Simulation summary

According to MACE-MPA-0 (machine-learned potential), NbTa5 (#123) has a volume of 18.3 Å³ per atom.
At the r2SCAN+rVV10 level, ZnNi2Pt (#119) shows a net magnetic moment of 0.38 μB per atom.
At the PBEsol level, Al2GaB2N5 (#160) (-2.25% equibiaxial strain in (0001)) (remark: without LO-TO splitting) shows a highest zone-center phonon frequency of 1196 cm⁻¹.
According to r2SCAN+D3(BJ), Zn3Pd2 (#166) has a volume of 13.7 Å³ per atom.
According to rSCAN, CsSbCl6 (cesium hexachloroantimonate) (#148) (remark: doubtful: it includes the strain energy of another functional's geometry) has a formation energy of -1.30 eV per atom.
According to r2SCAN+SOC, CdPb4S2Se3 (Imm2) (remark: doubtful: it includes the strain energy of another functional's geometry) has a formation energy of -0.40 eV per atom.
According to HSE06, VTe2 (vanadium ditelluride) (#187) has a net magnetic moment of 0.33 μB per atom.
At the PBEsol level, KLaS2 (potassium lanthanum sulfide) (#166) (+1.5% [1-100] uniaxial strain) shows a static dielectric constant of 12.8.